Simulation summary

## Ni12PtSb3 [P4/mmm]
r2SCAN results
mean Bader atomic volume of nickel: 11.1 Å3
mean Bader atomic volume of platinum: 16.8 Å3
mean Bader atomic volume of antimony: 16.2 Å3

## AgRe4O8F13 [#5]
r²SCAN+rVV10 results
mean Bader atomic volume of silver: 18.8 Å3
mean Bader atomic volume of rhenium: 9.0 Å3
mean Bader atomic volume of oxygen: 14.8 Å3
mean Bader atomic volume of fluorine: 12.9 Å3

## Hf3Ru4Sb [#166]
r2SCAN results
mean Bader atomic volume of hafnium: 12.6 Å3
mean Bader atomic volume of ruthenium: 19.4 Å3
mean Bader atomic volume of antimony: 18.9 Å3

## SeS2 [C2]
r²SCAN+rVV10 results
mean Bader atomic volume of selenium: 27.2 Å3
mean Bader atomic volume of sulfur: 24.4 Å3

## Fr2Ca3I8 [#12]
r²SCAN+rVV10 results
mean Bader atomic volume of francium: 45.4 Å3
mean Bader atomic volume of calcium: 14.7 Å3
mean Bader atomic volume of iodine: 56.3 Å3

## MgGa5 [#189]
r2SCAN results
mean Bader atomic volume of magnesium: 6.6 Å3
mean Bader atomic volume of gallium: 20.5 Å3

## Ta3Mo13 [#38]
r2SCAN results
mean Bader atomic volume of tantalum: 15.3 Å3
mean Bader atomic volume of molybdenum: 16.2 Å3

## TaSeBr [C2/m]
r²SCAN+rVV10 results
mean Bader atomic volume of tantalum: 14.3 Å3
mean Bader atomic volume of selenium: 28.6 Å3
mean Bader atomic volume of bromine: 27.4 Å3

## Fr2KInSb2 [#72]
r²SCAN+rVV10 results
mean Bader atomic volume of francium: 49.4 Å3
mean Bader atomic volume of potassium: 22.4 Å3
mean Bader atomic volume of indium: 26.0 Å3
mean Bader atomic volume of antimony: 54.4 Å3

## La2RuZn6 [#12]
r2SCAN results
mean Bader atomic volume of lanthanum: 22.6 Å3
mean Bader atomic volume of ruthenium: 21.6 Å3
mean Bader atomic volume of zinc: 17.9 Å3

## C32H40Cl4N2Pd [#2]
r²SCAN+rVV10 results
mean Bader atomic volume of nitrogen: 7.2 Å3
mean Bader atomic volume of hydrogen: 6.1 Å3
mean Bader atomic volume of palladium: 19.1 Å3
mean Bader atomic volume of carbon: 10.5 Å3
mean Bader atomic volume of chlorine: 31.1 Å3

## V2Fe4GeSi [#123]
r2SCAN results
mean Bader atomic volume of vanadium: 9.4 Å3
mean Bader atomic volume of iron: 11.6 Å3
mean Bader atomic volume of germanium: 14.0 Å3
mean Bader atomic volume of silicon: 12.9 Å3

## IrIn3 [#62]
r2SCAN results
mean Bader atomic volume of iridium: 23.5 Å3
mean Bader atomic volume of indium: 20.0 Å3

## Gd2Ti2O7 [#12]
r2SCAN results
mean Bader atomic volume of gadolinium: 15.5 Å3
mean Bader atomic volume of titanium: 8.0 Å3
mean Bader atomic volume of oxygen: 17.2 Å3

## Y2Ni2Sn3 [Cmcm]
r2SCAN results
mean Bader atomic volume of yttrium: 16.5 Å3
mean Bader atomic volume of nickel: 15.9 Å3
mean Bader atomic volume of tin: 27.8 Å3

## SrFeC [#129]
r²SCAN+rVV10 results
mean Bader atomic volume of strontium: 25.8 Å3
mean Bader atomic volume of iron: 9.9 Å3
mean Bader atomic volume of carbon: 14.8 Å3

## CaCu5P2 [#71]
r2SCAN results
mean Bader atomic volume of calcium: 12.9 Å3
mean Bader atomic volume of copper: 13.1 Å3
mean Bader atomic volume of phosphorus: 17.8 Å3

## HfMnGa5 [#123]
r2SCAN results
mean Bader atomic volume of hafnium: 14.9 Å3
mean Bader atomic volume of manganese: 12.4 Å3
mean Bader atomic volume of gallium: 17.6 Å3

## La2RhPt9 [Cmmm]
r2SCAN results
mean Bader atomic volume of lanthanum: 19.9 Å3
mean Bader atomic volume of rhodium: 16.6 Å3
mean Bader atomic volume of platinum: 18.4 Å3

## MgFe22B6 [#225]
r2SCAN results
mean Bader atomic volume of magnesium: 4.8 Å3
mean Bader atomic volume of iron: 11.3 Å3
mean Bader atomic volume of boron: 9.2 Å3

## RuCuZnGa [#47]
r2SCAN results
mean Bader atomic volume of ruthenium: 16.7 Å3
mean Bader atomic volume of copper: 12.3 Å3
mean Bader atomic volume of zinc: 11.2 Å3
mean Bader atomic volume of gallium: 12.1 Å3

## Li4AgCrCl8 [Cmmm]
r²SCAN+U results
mean Bader atomic volume of lithium: 3.8 Å3
mean Bader atomic volume of silver: 18.8 Å3
mean Bader atomic volume of chromium: 9.1 Å3
mean Bader atomic volume of chlorine: 29.2 Å3

## CsCdCmSe3 [Cmcm]
r²SCAN+rVV10 results
mean Bader atomic volume of cesium: 38.3 Å3
mean Bader atomic volume of cadmium: 20.1 Å3
mean atomic basin volume of curium from Bader analysis: 20.5 Å3
mean Bader atomic volume of selenium: 37.4 Å3

## C10H12N2O2 [P-1]
r²SCAN+rVV10 results
mean Bader atomic volume of carbon: 9.5 Å3
mean Bader atomic volume of hydrogen: 5.8 Å3
mean Bader atomic volume of oxygen: 15.1 Å3
mean Bader atomic volume of nitrogen: 13.4 Å3